Calculated properties

With r2SCAN meta-GGA, we obtain for SrP<sub>8</sub>N<sub>14</sub> (space group Cmcm) (T/K = 600) a median speed (heat carriers along the worst direction) of 2.8 km/s and a median lifetime (heat carriers along the worst direction) of 16 ps. Calculations on I-Cu<sub>2</sub>WS<sub>4</sub> (space group I-42m) (T/K = 600) with r2SCAN+rVV10 yield a median speed (heat carriers along the worst direction) of 1.3 km/s and a median lifetime (heat carriers along the worst direction) of 23 ps. With r2SCAN+rVV10, we obtain for ordered MoTe<sub>1.5</sub>Se<sub>0.5</sub> (space group P-6m2) (T/K = 300) a median speed (heat carriers along the worst direction) of 1.3 km/s and a median lifetime (heat carriers along the worst direction) of 140 ps. With r2SCAN+rVV10, we obtain for AlPSe<sub>4</sub> (space group I222) (T/K = 300) a median speed (heat carriers along the best direction) of 3.5 km/s and a median lifetime (heat carriers along the best direction) of 5.0 ps.